Simulation summary

TiSnSe₄ (C2/m, no. 12), sheet, thickness of 4 layers by rVV10 -> ⟨dNN⟩ 2.629 Å, vertical distance between the top and bottom atoms 21.23 Å, average layer-to-layer distance 6.008 Å
Sr₂Pt₂InSn₃ (Cm, no. 8), (010) face, slab thickness = 6.6 Å by r²SCAN -> ⟨dNN⟩ 2.837 Å, film thickness measured between the outermost atomic centers 4.790 Å, minimum nearest-neighbour distance 2.639 Å
Mn₂FeCo (I4/mmm, no. 139), (100) face, slab thickness = 6.9 Å by PBEsol (remark: doubtful) -> ⟨dNN⟩ 2.387 Å, film thickness measured between the outermost atomic centers 5.334 Å, minimum nearest-neighbour distance 2.360 Å
MnAu₈Cu₂ (C2/m, no. 12), (110) face, slab thickness = 7.7 Å by PBEsol -> ⟨dNN⟩ 2.650 Å, film thickness measured between the outermost atomic centers 7.071 Å, minimum nearest-neighbour distance 2.618 Å
BaPd2Ga (P63/mmc), (10-10) surface, 3.8 Å film by r²SCAN -> ⟨dNN⟩ 2.637 Å, film thickness measured between the outermost atomic centers 3.598 Å, minimum nearest-neighbour distance 2.587 Å
NiCo2Se4 (C2/m), (010) surface, 8.9 Å film by PBEsol -> ⟨dNN⟩ 2.278 Å, film thickness measured between the outermost atomic centers 7.502 Å, minimum nearest-neighbour distance 2.190 Å
SrPd2ZnAl (I-4m2), (100) surface, 8.3 Å film by r²SCAN -> ⟨dNN⟩ 2.629 Å, film thickness measured between the outermost atomic centers 6.307 Å, minimum nearest-neighbour distance 2.453 Å
LaIr₂B₂C (I4/mmm, no. 139), (100) face, slab thickness = 9.6 Å by r²SCAN -> ⟨dNN⟩ 1.930 Å, film thickness measured between the outermost atomic centers 7.779 Å, minimum nearest-neighbour distance 1.471 Å
BaMg₂O₃ (Immm, no. 71), (100) face, slab thickness = 3.5 Å by HSE06 -> ⟨dNN⟩ 2.018 Å, film thickness measured between the outermost atomic centers 1.687 Å, minimum nearest-neighbour distance 1.924 Å
Mo2SeTe3 (C2/m), sheet, 2 layers by r²SCAN+rVV10 -> ⟨dNN⟩ 2.629 Å, vertical distance between the top and bottom atoms 10.85 Å, average layer-to-layer distance 7.138 Å
Cs₂TaF₂Br₄ (C2/m, no. 12), (110) face, slab thickness = 18.3 Å by r²SCAN -> ⟨dNN⟩ 2.521 Å, film thickness measured between the outermost atomic centers 15.88 Å, minimum nearest-neighbour distance 1.911 Å
ZrAuIn (P63mc), (11-20) surface, 9.1 Å film by r²SCAN -> ⟨dNN⟩ 2.754 Å, film thickness measured between the outermost atomic centers 7.518 Å, minimum nearest-neighbour distance 2.680 Å
molybdenum(VI) dichloride dioxide (Pmc2₁, no. 26), sheet, 1L nanosheet by r²SCAN+rVV10 -> ⟨dNN⟩ 1.949 Å, vertical distance between the top and bottom atoms 4.472 Å, cell parameter a 3.928 Å, b-axis lattice constant 7.718 Å
Pd₃Au₂In₂Sn (R3m, no. 160), (112̄0) face, slab thickness = 11.1 Å by PBEsol -> ⟨dNN⟩ 2.688 Å, film thickness measured between the outermost atomic centers 9.990 Å, minimum nearest-neighbour distance 2.605 Å
Hg₂Zn₃S₂Te₃ (Imm2, no. 44), (010) face, slab thickness = 8.5 Å by r²SCAN -> ⟨dNN⟩ 2.490 Å, film thickness measured between the outermost atomic centers 7.441 Å, minimum nearest-neighbour distance 2.290 Å
Ba4PBiO (I4mm), (100) surface, 10.2 Å film by r²SCAN -> ⟨dNN⟩ 2.871 Å, film thickness measured between the outermost atomic centers 9.035 Å, minimum nearest-neighbour distance 2.528 Å